First-principles data

formula, symmetry, case, theory, remark, result
NbMoSeTe3, "P3m1, No. 156", +3% biaxial strain in the (0001) plane, DFT-LDA, -, density of states within about 0.2 eV of the Fermi energy 0.621 states/eV per atom; max. atomic spin moment ms 0.000 μ_B
SrInAlTe4, "P4/nbm, No. 125", -, HSE06 hybrid DFT, -, theoretical band gap 1.49 eV
Lu2VAsO8, "I-4m2, No. 119", -, SevenNet-l3i5 (machine-learned potential), -, stiffness matrix element C44 53.82 GPa; highest Γ-point phonon frequency of the simulation cell 860.3 cm-1; ν_VRH 0.321; longitudinal sound speed in the polycrystalline material 5.717 km s⁻¹; transverse acoustic velocity vT in polycrystalline form 2.936 km s⁻¹; Debye temperature from elastic wave velocities 416.7 K
Au5Cu, "P-3m1, No. 164", -, HSE06 hybrid DFT, -, mean atomic volume 16.8 Å^3/atom
NiCu3Mg2, "P-3m1, No. 164", on the lattice of NiCu3Al2, HSE06 hybrid DFT, -, lowest optical-branch frequency at the BZ center (negative for an imaginary mode) 56.70 cm-1
HgZn3S3Se, "R3m, No. 160", -, DFT (PBEsol), -, incompressibility 69 GPa
In2Si, I4/mcm, on the lattice of In2Al, r2SCAN meta-GGA, without LO-TO splitting, ω_max(Γ) 181 cm-1
ZrTa3Al2C2, "P3m1, No. 156", -, r2SCAN meta-GGA, -, room-temperature resistivity 21.8 micro-ohm cm
ZrNb2ReS8, "P3m1, No. 156", +0.8% biaxial strain in the (0001) plane, HSE06+D3(BJ), -, density of states within about 0.4 eV of the Fermi energy 0.304 states/eV per atom; spin polarization near the Fermi level -33.55 %; max. atomic spin moment ms 0.531 μ_B; strain energy 1.911 meV per atom; mean in-plane stress σ∥ (positive = tensile) 2.054 GPa
Pb3MgSe2Te2, "R3m, No. 160", -, DFT (PBEsol), -, mean atomic volume 28.9 Å^3/atom
Ni3Zn3Ge, "R-3m, No. 166", -, PET-OMat-S (machine-learned potential), -, stiffness matrix element C44 37.87 GPa; ν_VRH 0.362; longitudinal sound speed in the polycrystalline material 4.800 km s⁻¹; transverse acoustic velocity vT in polycrystalline form 2.234 km s⁻¹; Debye temperature from elastic wave velocities 314.9 K
MgRhPdGa, "F-43m, No. 216", -, optB88-vdW, without LO-TO splitting, ω_max(Γ) 301 cm-1